Within r2SCAN+rVV10, Ba2Se in P-3m1 is found to have a volume of 48.3 Å3/atom.

Within r2SCAN+U, Ni2LaSr3O8 in Amm2 is found to have a volume of 12.8 Å3/atom.